DFT results

DD-r2SCAN predicts that Ga on Al's site in α-Al2O3 (R-3c) (net spin 0 μB at charge 0 and 1 μB at charge -1) (remark: one charge is never the lowest (negative U); such values missed their lab check) has a vertical photoionization energy (electron release from charge -1) of 3.28 eV and a vertical emission energy if radiative (hole capture at charge -1) of 6.87 eV.